* glassy hafnium zirconium oxide (Zr/(Hf+Zr) = 0.21): r2SCAN with HSE06's shift (remark: a learned potential made the glass) calculated Tauc gap 5.30 eV, refractive index at 633 nm 2.108